First-principles data

r2SCAN gives In8CoCa2 (P4/mmm, tetragonal) a magnitude of e²qQ/h at the Co site of 2.71 MHz and a highest-frequency Co NQR line of 0.582 MHz.

r2SCAN+rVV10 predicts that Sr2ZnO2Br2 (I4/mmm) has a magnitude of e²qQ/h at the Zn site of 42.8 MHz, a highest-frequency Zn NQR line of 12.8 MHz, an EFG V_zz (O) of 5.95 ×10²¹ V/m², an asymmetry parameter of the electric field gradient at O of 0.47, a magnitude of e²qQ/h at the O site of 3.68 MHz and a highest-frequency O NQR line of 1.06 MHz.

r2SCAN gives Rh5Ba2As4 (Fmmm, orthorhombic) a magnitude of e²qQ/h at the As site of 60.5 MHz and a highest-frequency As NQR line of 30.4 MHz.

r2SCAN gives K4Na2Pd(HIO6)2·8H2O (P-1) a magnitude of e²qQ/h at the I site of 122 MHz and a highest-frequency I NQR line of 33.0 MHz.

r2SCAN gives Fe6TiGe (P4/mmm, tetragonal) a magnitude of e²qQ/h at the Ge site of 6.06 MHz and a highest-frequency Ge NQR line of 1.01 MHz.

r2SCAN+rVV10 gives InCsBr3 (P-1, triclinic) a magnitude of e²qQ/h at the In site of 263 MHz and a highest-frequency In NQR line of 42.7 MHz.

r2SCAN gives CaMg2Ga (P4/nmm) a magnitude of e²qQ/h at the Ga site of 8.15 MHz and a highest-frequency Ga NQR line of 4.08 MHz.

r2SCAN+rVV10 gives Ru2I5Cl (Amm2, orthorhombic) a magnitude of e²qQ/h at the Cl site of 39.5 MHz and a highest-frequency Cl NQR line of 19.8 MHz.

r2SCAN+rVV10 predicts that Rb3K2BaBr6 (C2/m) has a magnitude of e²qQ/h at the Ba site of 7.06 MHz and a highest-frequency Ba NQR line of 3.61 MHz.

r2SCAN predicts that LaCoCuAl5 (Imm2) has a magnitude of e²qQ/h at the Co site of 20.4 MHz, a highest-frequency Co NQR line of 4.16 MHz, an EFG V_zz (Cu) of 1.40 ×10²¹ V/m², an asymmetry parameter of the electric field gradient at Cu of 0.43, a magnitude of e²qQ/h at the Cu site of 7.43 MHz and a highest-frequency Cu NQR line of 3.83 MHz.

r2SCAN+rVV10 gives Bi4Au3Gd3 (I-43d, cubic) a magnitude of e²qQ/h at the Bi site of 441 MHz and a highest-frequency Bi NQR line of 73.4 MHz.

r2SCAN gives Ca3Ni6Sb4As2 (Immm) a magnitude of e²qQ/h at the As site of 92.0 MHz and a highest-frequency As NQR line of 47.0 MHz.

r2SCAN predicts that Au5Mg2Ge (Cmmm, orthorhombic) has a magnitude of e²qQ/h at the Ge site of 22.8 MHz and a highest-frequency Ge NQR line of 3.66 MHz.

r2SCAN gives In2Ni9Ti (P4/mmm, tetragonal) a magnitude of e²qQ/h at the In site of 4.39 MHz and a highest-frequency In NQR line of 0.731 MHz.

r2SCAN+rVV10 gives Na2SrGeI6 (R3) a magnitude of e²qQ/h at the Ge site of 0.217 MHz and a highest-frequency Ge NQR line of 0.036 MHz.

r2SCAN gives ZrMnAs (I4/mmm) a magnitude of e²qQ/h at the Mn site of 26.2 MHz, a highest-frequency Mn NQR line of 7.61 MHz, an EFG V_zz (As) of 1.32 ×10²¹ V/m², an asymmetry parameter of the electric field gradient at As of 0.00, a magnitude of e²qQ/h at the As site of 9.92 MHz and a highest-frequency As NQR line of 4.96 MHz.

r2SCAN+U gives Ba2ScMoO6 (I4/mmm) a magnitude of e²qQ/h at the Sc site of 10.8 MHz, a highest-frequency Sc NQR line of 2.31 MHz, an EFG V_zz (Mo) of 5.57 ×10²¹ V/m², an asymmetry parameter of the electric field gradient at Mo of 0.00, a magnitude of e²qQ/h at the Mo site of 2.96 MHz and a highest-frequency Mo NQR line of 0.889 MHz.

r2SCAN+U gives beta′-lithium nickel phosphate a magnitude of e²qQ/h at the Ni site of 15.7 MHz, a highest-frequency Ni NQR line of 7.87 MHz, an EFG V_zz (P) of -1.41 ×10²¹ V/m² and an asymmetry parameter of the electric field gradient at P of 0.92.

r2SCAN gives Ni8GaSb2 (C2/m) a magnitude of e²qQ/h at the Sb site of 130 MHz and a highest-frequency Sb NQR line of 34.9 MHz.

r2SCAN gives Cu4EuCeSi4 (P4/mmm, tetragonal) a magnitude of e²qQ/h at the Cu site of 6.77 MHz and a highest-frequency Cu NQR line of 3.52 MHz.

r2SCAN predicts that Sr2V(PO4)3 (C2/c) has a magnitude of e²qQ/h at the V site of 5.13 MHz and a highest-frequency V NQR line of 1.03 MHz.

r2SCAN gives Au2RuLa6O (P21/c, monoclinic) a magnitude of e²qQ/h at the O site of 0.466 MHz and a highest-frequency O NQR line of 0.140 MHz.

r2SCAN+rVV10 gives TiCrTe4 (C2/m, monoclinic) a magnitude of e²qQ/h at the Ti site of 13.5 MHz and a highest-frequency Ti NQR line of 2.88 MHz.

r2SCAN+rVV10 gives HgRbSbSe3 (P21/c, monoclinic) a magnitude of e²qQ/h at the Sb site of 250 MHz and a highest-frequency Sb NQR line of 74.5 MHz.

r2SCAN+U+rVV10 predicts that CsKMoBr6 (P312) has a magnitude of e²qQ/h at the K site of 1.73 MHz, a highest-frequency K NQR line of 0.864 MHz, an EFG V_zz (Mo) of 14.4 ×10²¹ V/m², an asymmetry parameter of the electric field gradient at Mo of 0.00, a magnitude of e²qQ/h at the Mo site of 7.68 MHz and a highest-frequency Mo NQR line of 2.30 MHz.

r2SCAN gives Pt2Mo-type Ni2Mo a magnitude of e²qQ/h at the Ni site of 12.3 MHz and a highest-frequency Ni NQR line of 6.84 MHz.

r2SCAN predicts that Mo4GdNa5O16 (I41/a, tetragonal) has a magnitude of e²qQ/h at the Mo site of 3.51 MHz and a highest-frequency Mo NQR line of 1.05 MHz.

r2SCAN gives NiMn3Mo2 (P63/mmc, hexagonal) a magnitude of e²qQ/h at the Mn site of 12.9 MHz, a highest-frequency Mn NQR line of 3.88 MHz, an EFG V_zz (Ni) of 2.06 ×10²¹ V/m², an asymmetry parameter of the electric field gradient at Ni of 0.86, a magnitude of e²qQ/h at the Ni site of 8.08 MHz and a highest-frequency Ni NQR line of 4.51 MHz.

r2SCAN+U+rVV10 gives MnIBr2 (Cm, monoclinic) a magnitude of e²qQ/h at the I site of 790 MHz and a highest-frequency I NQR line of 230 MHz.

r2SCAN gives InTiHfC (P-6m2, hexagonal) a magnitude of e²qQ/h at the Ti site of 12.6 MHz, a highest-frequency Ti NQR line of 2.71 MHz, an EFG V_zz (C) of 0.27 ×10²¹ V/m² and an asymmetry parameter of the electric field gradient at C of 0.00.

r2SCAN predicts that AlZn2AuLa (Imm2, orthorhombic) has a magnitude of e²qQ/h at the Al site of 4.88 MHz and a highest-frequency Al NQR line of 1.41 MHz.

r2SCAN predicts that MgBeS2 (P-4m2) has a magnitude of e²qQ/h at the Be site of 0.174 MHz, a highest-frequency Be NQR line of 0.087 MHz, an EFG V_zz (S) of -5.27 ×10²¹ V/m², an asymmetry parameter of the electric field gradient at S of 0.69, a magnitude of e²qQ/h at the S site of 8.84 MHz and a highest-frequency S NQR line of 4.75 MHz.